First-principles data

compound; case; functional; remark; result
missing Si atom close to the Si3N4/Si(111) heterointerface; Si side of interface 1, 3.7 Å in, site bound to 4 Si; DFT-r2SCAN; "one site in one model; one charge is only metastable; the defect moves or rebonds away from this site; the same calculation in HSE06 missed its lab check"; "transition level above valence band of Si (+2/+1) -0.16 eV; transition level above valence band of Si (+2/0) -0.52 eV; transition level above valence band of Si (+1/0) -0.89 eV; transition level above valence band of Si (-1/-2) 1.17 eV"
N_Si + H near the SiO2/Si(001) interface (model 3); within non-crystalline SiO2, 0.8 Å from interface no. 1; DFT-r2SCAN; "one site in one model; one charge is only metastable; the passivant doesn't stay bonded at the defect; its depth differs with its charge; the same calculation in HSE06 missed its lab check"; "transition level above valence band of Si (+2/0) -0.86 eV; transition level above valence band of Si (+1/0) -1.74 eV"
Si vacancy with 2 added H atoms near the HfSiO4/Si(001) interface; depth 3.1 Å in the Si, upper (001) face against HfSiO4, interface 1; DFT-HSE06; "one site in one model; one charge is only metastable; this method missed its lab check"; "transition level above valence band of Si (+2/+1) -0.13 eV; transition level above valence band of Si (-1/-2) 1.48 eV"
B_Si close to the HfO2–Si(001) interface; 0.0 Å from the upper (001) face of Si, interface 1, into amorphous HfO2; TASK; "one site in one model; a metastable level in HSE06; the same calculation in HSE06 missed its lab check"; transition level above valence band of Si (0/-1) 0.18 eV